PBEsol on HSE06 geometries gives substitutional manganese on the boron site (Mn_{B}) in c-BN (charge +2, spin 1, about Td symmetry, nucleus: B with 4 N at 1.56 to 1.58 Å, 4.44 Å from the atom with the most spin, mean of 12 alike) a ¹¹B isotropic HFCC of 0.04 MHz, an A_dip(¹¹B) (A∥ = A_iso + 2A_dip) of 0.28 MHz, a nuclear quadrupole coupling constant of ¹¹B of 0.29 MHz and a ∫(ρ↑ − ρ↓) dV over the atom's Voronoi cell of 0.000 electrons.